Calculated properties

| compound | functional | remark | segregation energy from the same defect in bulk CuAl2 (negative if bound) [eV] |
|---|---|---|---|
| diffusion of the pair of substitutional Mg and a vacancy on Al sites along the Σ5 (310)[001] symmetric tilt grain boundary in θ-CuAl2 | RPBE | not checked against measurements | -0.68 |